Simulation summary

## SiH₃SiHSiH₃–H bond-breaking step Si₃H₈* → SiH₃SiHSiH₃* + H* on Si-terminated TaSi₂(101̄2) with 3.9 N(CH₃)₂ nm⁻² preadsorbed, lateral cell area: 1.53 nm²
optB88-vdW//rev-vdW-DF2 results
remark: the same calculation in rev-vdW-DF2 missed its lab check on clean surfaces' barriers; the surface itself rearranges; the layer rearranges into a higher form than its reference, and a lower one may exist; an adsorbed state may be short-lived; the saddle has no imaginary mode on a rigid slab; the saddle is mainly another motion than the bond's breaking
reverse activation barrier from the separately adsorbed products: 1.43 eV

## amorphous multicomponent oxide with In, Ga and Zn cations in a mole ratio of 3:1:1, O atom (bonded to 2 In and 1 Ga; 2.90 Å from the defect) at an O vacancy holding two H (charge +2; as one H on metal and a hydroxyl; the missing O was bonded to 2 In and 1 Ga; nearest metals Ga at 1.7 Å, In at 2.3 Å, In at 2.9 Å, In at 3.3 Å and Zn at 3.4 Å)
r2SCAN results
remark: such values missed their lab check; a learned potential made the glass; includes a lasting rearrangement of the glass
quadrupole coupling C_Q of ¹⁷O: 5.98 MHz
field-gradient asymmetry η: 0.20

## Cu (Fm3̄m), decohesion at a (111) layer of manganese atoms substituting for copper, 1 Mn per 2 primitive in-plane unit cells (planar density 9.04 × 10¹⁴ cm⁻²), electrically neutral cell, fracture plane between layers initially 2.06 Å apart
r2SCAN results
traction (at a rigid opening of 0.25 Å): 18.4 GPa
traction (at a rigid opening of 0.45 Å): 22.0 GPa
traction (at a rigid opening of 0.49 Å): 22.2 GPa
traction (at a rigid opening of 0.65 Å): 21.2 GPa
traction (at a rigid opening of 0.9 Å): 17.9 GPa
traction (at a rigid opening of 1.4 Å): 10.7 GPa

## hydroxylated (0001) surface of α-Al₂O₃ at a bridging OH coverage of 15.3 nm⁻², band of the antisymmetric Ru-C stretch of C bonded to O and Ru (mixed with the skeletal bend at Ru bonded to six C and O; one mode per cell) at the reacting site after the step Ru(chd)(CO)3 → Ru(chd)(CO)2* + CO (chd = 1,3-cyclohexadiene), A_cell = 1.4 nm²
PBEsol results
remark: not checked against measurements; the product may have lower forms
infrared intensity (per cell, field normal to the surface): 11 km/mol

## Al_3 on clean rutile TiO₂(110), most stable 3D or vertical isomer
r2SCAN+rVV10 results
remark: the lowest form lies wholly beneath the top layer; depends on the slab's thickness
shortest Al-Al distance within the cluster: 2.57 Å
shortest distance to a surface O atom: 1.82 Å
net Bader charge on the cluster: 3.26 e
net Hirshfeld spin moment on the cluster: 1.1 μB
adhesion energy against the free cluster frozen in this shape (positive if bound): 7.79 eV

## monoclinic HfO2 (P21/c), S on O's site, charge +4, on the O site with 3 Hf at 2.04 to 2.14 Å, atom: Hf with 6 O at 2.02 to 2.26 Å and 1 S at 2.51 Å, 2.4 Å from the defect
HSE06 ΔSCF on r2SCAN geometries results
remark: such values missed their lab check, which had only other elements; metastable, as the same atoms form a lower defect; the frozen core may make Hf's shifts 10 to 20% too large
core-level Hf 4f binding-energy shift (relative to the perfect crystal): 0.77 eV

## amorphous SiO2 with 4.1 OH per nm², band of the bend of OH bonded to Si (mixed with the motion of the slab's own bonds; the higher in wavenumber of 2 such; one mode per cell) at the reacting site before the step O-H* + SiHCl3 → O-SiHCl2* + HCl, 1.5 nm² cell
rev-vdW-DF2 results
remark: such values missed their lab check in r2SCAN+rVV10; one small patch, and a learned potential made the glass; less sure, as it couples to atoms that were held
harmonic wavenumber: 852 cm-1

## clean rutile SnO₂(110), ordered monolayer of the alcohol C10H5F17O (R-OH → RO* + H*, R = 1H,1H,2H,2H-perfluorodecyl, H* on a surface anion), 3.11 × 10¹⁴ molecules/cm², 2 per cell
r2SCAN+rVV10 on rev-vdW-DF2 geometries results
remark: this kind of calculation missed its lab check; sensitive to the slab's thickness; such changes were mostly too negative
change in work function on coating (the step in the vacuum level, with no band bending): 0.08 eV

## gas-phase protolysis Ta((CH3)3CN)(N(CH3)2)3 + N2H4 → Ta((CH3)3CN)(N(CH3)2)2(NH2NH) + HN(CH3)2
ωB97M-V//ωB97X-D3(BJ) results
remark: this method missed its lab check on transition metals' reaction enthalpies
reaction enthalpy at 298 K: -25.2 kJ/mol
Gibbs energy of reaction at 100 °C and 1 bar: -28.7 kJ/mol
Gibbs energy of reaction at 200 °C and 1 bar: -30.0 kJ/mol
Gibbs energy of reaction at 300 °C and 1 bar: -31.5 kJ/mol
Gibbs energy of reaction at 400 °C and 1 bar: -33.0 kJ/mol

## wurtzite GaN, Hᵢ–Mn(Ga) pair, total spin moment of 3 μB in the +2 charge state and 4 μB in the +1 charge state
r2SCAN results
remark: the pair isn't bound at some charges; this method missed its lab check
transition level above valence band (+2/+1): 0.15 eV
transition level below conduction band (+2/+1): 2.22 eV

## wurtzite ZnO (P63mc), Pb on Zn's site, charge +1, spin 1/2, about C3v symmetry, nucleus: O with 3 Zn at 2.00 to 2.01 Å and 1 Pb at 2.19 Å, 2.19 Å from the atom with the most spin, mean of 4 alike
HSE06 results
principal ¹⁷O hyperfine value (smallest in size): -59.2 MHz
principal ¹⁷O hyperfine value (middle in size): -59.4 MHz
principal ¹⁷O hyperfine value (largest in size): -142 MHz
core-polarization part of the isotropic ¹⁷O hyperfine coupling: 22.5 MHz

## reaction Al(acac)Cl* → Al(acac)* + Cl* on Al-terminated Ni2Al3(10-11), acac: acetylacetonate
r2SCAN+rVV10//rev-vdW-DF2 results
remark: this method puts whole depositions too far uphill
reaction energy (each species adsorbed separately): 0.39 eV